DFT results

We ran PBEsol on La2AsSb (space group Imma) and found that its E − E(R-3m ordering) is 17.35 meV/atom.
We ran r2SCAN on AlScMgTe4 (space group I-4) (+1% strain along the [110] axis, no transverse cell relaxation) and found that its strain energy per atom is 0.476 meV/atom and its uniaxial stress σ (positive in tension) is 0.466 GPa.
When Bi3Tl4Sb (space group I4/mmm) is calculated with r2SCAN, the theoretical band gap is 0.00 eV.
We ran r2SCAN-L on CaScAu (space group P-62m) (remark: doubtful: it includes the strain energy of another functional's geometry) and found that its formation enthalpy is -0.34 eV per atom.
We ran r2SCAN on NiCo4Fe4Mn (space group P4mm) and found that its magnetization M is 2.12 μB per atom.
We ran r2SCAN on CsHTe (space group P21/m) (remark: doubtful) and found that its electron effective mass is 0.69 mₑ.
We ran PBEsol on Be3Hg2Se3Te2 (space group Cm) (uniaxially strained by -1% along [010]) and found that its hole eff. mass (directional harmonic avg.) is 0.342 mₑ, its strain energy per atom is 0.525 meV/atom and its uniaxial stress σ (positive in tension) is -0.713 GPa.
When Al2Ga3InN6 (space group C222) ((001)-plane biaxial strain: -3%) is calculated with r2SCAN+D3(BJ)-ATM, the theoretical Eg (direct) is 2.309 eV.
When PtCo3Mn4 (space group P4/mmm) (cell parameters taken from Mn4Co3Ni) is calculated with PBEsol, the average distance from each atom to its closest neighbor is 2.424 angstrom and the mean distance d_avg of the 8 nearest atoms from the Pt site is 2.577 angstrom.
When Hf4ZrTiS2Se10 (space group P1) (+2% biaxial strain in the (001) plane) is calculated with r2SCAN+D3(BJ), the V/N is 25.0 Å³ per atom.
When AlK3F6 (space group Fm-3m) (relaxed from Fm-3m) is calculated with G0W0+BSE, the binding energy of the lowest Q = 0 exciton is 1.740 eV and the n_BSE(589 nm) is 1.394. Measurements on AlK3F6 (I41/a) find a refractive index of 1.377 (at 589 nm).
We ran PET-OMat-S (machine-learned potential) on La6BiSe8 (space group Fm-3m) and found that its aggregate compressional wave velocity VP is 3.770 km/s, its polycrystalline transverse sound velocity is 2.103 km/s and its Debye temperature from elastic constants is 224.3 K.
We ran PBEsol on Y6CoBiSb (space group P-6) (+3% biaxial strain in the (10-10) plane) and found that its strain energy per atom is 14.07 meV/atom and its mean in-plane stress (negative in compression) is 2.773 GPa.
When WV6Si (space group Pm-3) is calculated with HSEsol, the lowest zone-center optical phonon frequency (negative if imaginary) is 124.0 cm⁻¹.
When HgBa2Se2F2 (space group P-4m2) is calculated with r2SCAN, the theoretical band gap is 1.60 eV.
When In3B3N4P2 (space group Amm2) (at a pressure of 15 GPa) is calculated with rev-vdW-DF2, the V/N is 12.4 Å³ per atom.
We ran PBEsol on NiCoFeMn (space group R3m) ((0001)-plane biaxial strain: +3%) and found that its magnetization M is 0.92 μB per atom. In the lab, unstrained NiCoFeMn (fcc, Fm-3m) shows a saturation moment per atom of 0.19 μB (as-cast, not at 0 K).
When Sr2Ag2MnO2Se2 (space group I4/mmm) is calculated with r2SCAN, the density is 6.273 g/cc, the average distance from each atom to its closest neighbor is 2.523 angstrom, the cell parameter a is 4.143 angstrom, the lattice parameter c is 19.61 angstrom and the mean distance d_avg of the 4 nearest atoms from the Mn site is 2.072 angstrom.
We ran PET-OMat-S (machine-learned potential) on Hf3Rh2PdAl3 (space group P-62m) (-3% biaxial strain in the (0001) plane) and found that its V/N is 17.0 Å³ per atom.
We ran mBEEF on hcp Nb and found that its theoretical band gap is 0.00 eV. In experiments on Nb (phase not stated), the band gap is 0 eV (a metal, no gap).
When Al6Mg2N (space group Fm-3m) (cell parameters taken from Mg2Sc6N) is calculated with r2SCAN, the near-Fermi-level density of states (DOS, window half-width ≈ 0.2 eV) is 0.228 states/eV per atom, the stiffness matrix element C11 is 0.74 GPa, the stiffness matrix element C12 is 0.19 GPa and the stiffness matrix element C44 is -0.11 GPa.
When V2CaO6 (space group C2/m) ((001)-plane biaxial strain: +2.4%) is calculated with HSE06, the theoretical band gap is 4.52 eV.
When Ni3Hf3Ge2Si (space group P-62m) is calculated with r2SCAN, the density is 10.99 g/cc, the average distance from each atom to its closest neighbor is 2.520 angstrom, the cell parameter a is 6.393 angstrom, the lattice parameter c is 3.777 angstrom and the mean distance d_avg of the 12 nearest atoms from the Ni site is 2.741 angstrom.
When BaMg2LaFe (space group P4/mmm) is calculated with TM, the V/N is 27.6 Å³ per atom.